DFT results

Task: estimate the GW (G0W0@r2SCAN) result for Sr substituting for Mg in wolframite-type MgWO4 (P2/c) (25% Sr).
Answer: calculated widest gap near the Fermi level 5.480 eV and calculated gap between filled and empty levels 5.480 eV
In the lab, undoped MgWO4 (wolframite, P2/c) shows a band gap of 4.06 eV (direct, optical absorption).